DFT results

formula; case; theory; remark; result
gaseous PbOCl; name: chlorooxolead; r²SCAN-D4//ωB97X-D3(BJ); not checked against measurements; "vertical IP 10.06 eV; adiabatic IP (cation undergoes rearrangement) 8.51 eV; VEA 2.57 eV; AEA 2.98 eV; vertical photodetachment energy of the anion 3.36 eV"
gaseous BiI3; name: bismuth triiodide; r²SCAN-D4//ωB97X-D3(BJ); not checked against measurements; "vertical IP 8.77 eV; adiabatic IP (cation undergoes rearrangement) 8.70 eV; AEA 2.65 eV"
gaseous TiCl(NH2); name: amidochlorotitanium; PBE0-D3(BJ)//ωB97X-D3(BJ); not checked against measurements; "vertical IP 7.38 eV; adiabatic ionization energy 7.15 eV; VEA 0.62 eV; AEA 0.67 eV; vertical photodetachment energy of the anion 0.72 eV"
gaseous Zr(MeCp)2; name: bis(methylcyclopentadienyl)zirconium; r²SCAN-D4//ωB97X-D3(BJ); not checked against measurements; "vertical IP 5.23 eV; adiabatic ionization energy 5.10 eV; VEA 0.42 eV; AEA 0.51 eV; vertical photodetachment energy of the anion 0.45 eV"
gaseous MoMe(CO)2; name: dicarbonyl(methyl)molybdenum; CCSD(T)//ωB97X-D3(BJ); not checked against measurements; "vertical IP 7.54 eV; adiabatic ionization energy 7.25 eV; VEA 1.42 eV"
gaseous AlF(NH2); name: amidofluoroaluminium; CCSD(T)//ωB97X-D3(BJ); not checked against measurements; "vertical IP 8.54 eV; adiabatic ionization energy 7.59 eV; VEA 1.20 eV; AEA 1.48 eV; vertical photodetachment energy of the anion 1.77 eV"
gaseous TaClBr4; name: tetrabromochlorotantalum; ωB97M-V//ωB97X-D3(BJ); not checked against measurements; "vertical IP 10.23 eV; adiabatic IP (cation undergoes rearrangement) 9.36 eV; VEA 2.67 eV; AEA 2.96 eV; vertical photodetachment energy of the anion 3.17 eV"
gaseous Zn(iPr)2; name: diisopropylzinc; CCSD(T)//ωB97X-D3(BJ); -; vertical IP 8.20 eV
gaseous Mo(CF3)Cl5; name: pentachloro(trifluoromethyl)molybdenum; PBE0-D3(BJ)//ωB97X-D3(BJ); not checked against measurements; "vertical IP 10.10 eV; adiabatic IP (cation undergoes rearrangement) 7.03 eV; VEA 4.17 eV; AEA 4.49 eV; vertical photodetachment energy of the anion 4.64 eV"
gaseous Ru(cod); name: (1,5-cyclooctadiene)ruthenium; ωB97M-V//ωB97X-D3(BJ); not checked against measurements; "vertical IP 6.24 eV; adiabatic ionization energy 6.08 eV"
gaseous TiClBr; name: bromochlorotitanium; PBE0-D3(BJ)//ωB97X-D3(BJ); -; vertical IP 8.34 eV
gaseous SnH3(OMe); name: trihydrido(methoxo)tin; r²SCAN-D4//ωB97X-D3(BJ); not checked against measurements; "vertical IP 9.53 eV; adiabatic ionization energy 8.97 eV"
gaseous FeCpMe(CO); name: carbonyl(cyclopentadienyl)(methyl)iron; B2GP-PLYP-D3(BJ)//ωB97X-D3(BJ); "not checked against measurements; spin-contaminated"; "vertical IP 7.73 eV; VEA 0.18 eV; AEA 0.59 eV; vertical photodetachment energy of the anion 0.55 eV"
gaseous HCO; name: formyl radical; ωB97M-V//ωB97X-D3(BJ); not checked against measurements; "vertical IP 9.45 eV; AEA 0.35 eV; vertical photodetachment energy of the anion 0.64 eV"
gaseous ZrCp(OH); name: (cyclopentadienyl)(hydroxo)zirconium; ωB97M-V//ωB97X-D3(BJ); not checked against measurements; "vertical IP 5.66 eV; adiabatic ionization energy 5.64 eV; VEA 0.09 eV"
gaseous SnCl2Br2; name: dibromodichlorotin; r²SCAN-D4//ωB97X-D3(BJ); not checked against measurements; "vertical IP 10.54 eV; adiabatic ionization energy 10.32 eV; VEA 1.55 eV; AEA 2.72 eV; vertical photodetachment energy of the anion 3.59 eV"